Computed values

Y$_5$TaN$_6$ (yttrium tantalum nitride) (space group C2/c, monoclinic) by r²SCAN → average volume per atom 14 A^3/atom